Computed values

compound  symmetry  system  functional  remark  result  experiment
Mg-La-Sn compound MgLaSn  I4/mmm, no. 139  -  r²SCAN+SOC  -  DOS within ~0.2 eV of EF 0.464 states/eV per atom  -
Mn-Fe-Co-Ni compound MnFe2CoNi2  P4/mmm, no. 123  (110) surface plane, film thickness 5.2 Å  DFT (PBEsol)  -  WF 4.7 eV  -
Y-Ga-Al compound YGa4Al  Pmma, no. 51  neutral Ga vacancy (next to 4 Al, 6 Ga and 2 Y), 48-atom cell, μi = μi(pure element)  hybrid DFT (HSE06)  doubtful: it includes the strain energy of another functional's geometry  ΔEf 0.3 eV  -
indium gallium aluminum nitride InGa6AlN8  F-43m, no. 216  neutral N vacancy (next to 1 Al and 3 Ga), supercell size: 32 atoms  DFT (r2SCAN)  -  average outward movement of the atoms coordinating the defect site 0.003 Å; largest atomic shift in the host crystal 0.155 Å  -
scandium zirconium sulfide Sc2ZrS3  P63/mmc, no. 194  neutral Sc interstitial, 36-atom cell, μi = μi(pure element)  optPBE-vdW  doubtful: it includes the strain energy of another functional's geometry  ΔEf 4.1 eV  -
Ba-Pd-In-Sn compound BaPdInSn2  I4mm, no. 107  (100) surface plane, film thickness 9.7 Å  DFT (LDA)  doubtful: it includes the strain energy of another functional's geometry  E_surf 0.9 J m⁻²  -
strontium iron niobium oxide Sr2FeNbO6  P21/c, no. 14  -  HISS  not the ground state  calculated electronic band gap 3.7 eV  Sr2FeNbO6 (cubic double perovskite, Fm-3m): band gap = 2.06 eV
Ti4CuBi2  I4/mcm  (101) surface, 4.4 Å film  hybrid DFT (HSE06)  -  DOS within ~0.2 eV of EF 0.708 states/eV per atom  -
Zr3Ta2AlC2  P3m1  neutral Zr vacancy (site 3 of 3), 32-atom cell  DFT (r2SCAN)  -  DOS within ~0.4 eV of EF 0.576 states/eV per atom  -
Cr-Mo-Fe-Rh compound CrMo3Fe16Rh4  P-43m, no. 215  -  DFT (PBEsol)  doubtful  cell volume per atom 12 Å³ per atom  -
Ti-Au-Zn compound TiAu2Zn2  Cmcm, no. 63  neutral Ti on the Au site (next to 2 Au, 2 Ti and 8 Zn), 30-atom cell, μi = μi(pure element)  DFT (PBEsol)  -  ΔEf 0.8 eV  -
KHBrI  Pm, no. 6  -  TASK  -  calculated widest band gap in the vicinity of the Fermi level 5.799 eV; calculated electronic gap between occupied and empty levels 5.799 eV  -
YRh2B2C  I4/mmm  (100) surface, 9.4 Å film  DFT (LDA)  doubtful: it includes the strain energy of another functional's geometry  E_surf 2.3 J m⁻²  -
hafnium titanium sulfide Hf4TiS10  P-3m1, no. 164  Nb at the Ti position, site fraction 1/4  r²SCAN+D3(BJ)  doubtful  energy of substitution 1.0 eV  -
zinc aluminum selenide Zn3Al2Se6  R3, no. 146  -  DSH  -  calculated widest band gap in the vicinity of the Fermi level 3.459 eV; calculated electronic gap between occupied and empty levels 3.459 eV  -
copper titanium germanide CuTiGe  I4/mmm, no. 139  -  hybrid DFT (HSE06)  -  DOS within ~0.2 eV of EF 0.247 states/eV per atom  -
BaO6Br2(110) surface  C2/c, no. 15  film thickness 12.3 Å  DFT (r2SCAN)  -  calculated lowest direct band-gap energy E_dir 4.761 eV  -
Mg-Pt-Au compound Mg6Pt5Au  P2/m, no. 10  neutral N interstitial defect, supercell size: 24 atoms  DFT (r2SCAN)  -  DOS within ~0.4 eV of EF 0.225 states/eV per atom  -
Ru-Co-Ni-Al compound RuCo2Ni2Al5  Amm2, no. 38  -  PET-OMat-S (machine-learned potential)  -  G_VRH 80.32 GPa; Young's modulus (Voigt–Reuss–Hill average) 208.3 GPa; Voigt-Reuss-Hill Poisson ratio ν_VRH 0.297; polycrystalline longitudinal elastic wave velocity vl 6.589 km s⁻¹; polycrystalline transverse sound velocity 3.540 km s⁻¹; elastic Debye temperature θD 511.1 K  -
Cs2BrClF2  I4mm, no. 107  neutral Cl vacancy, supercell size: 30 atoms  DFT (PBEsol)  -  net spin magnetisation per cell 1 μ_B; maximum atom-resolved spin moment 0.485 μ_B  -
BaCa2Br6  P-31m  (11-20) surface, 14.7 Å film  DFT (PBEsol)  -  ionization energy 7.0 eV  -
HfTa2Si2  P4/mbm  -  DFT (PBEsol)  -  DOS within ~0.4 eV of EF 0.290 states/eV per atom  -
La5CS4  I4/m  (110) surface, 19.3 Å film  optB88-vdW  doubtful: it includes the strain energy of another functional's geometry  E_surf 1.0 J m⁻²  -
InAlPAs(100) surface  Pmm2, no. 25  film thickness 10.2 Å  DFT (LDA)  -  electron affinity χ 4.3 eV  -